Calculated properties

Q: What does r²SCAN+D3(BJ) give for V_Zn× (site 1 of 4) in Mg₃CdZn₄O₈ in P3m1, #156 (pure-element reservoirs, 48-atom supercell)?
A: The E_form is 6.2 eV.

Q: What does HSE06 hybrid DFT give for V_C× (site 2 of 3) in Hf₈C₅N₃ in R-3m, #166 (pure-element reservoirs, 32-atom supercell) (remark: doubtful: it includes the strain energy of another functional's geometry)?
A: The E_form is 2.0 eV.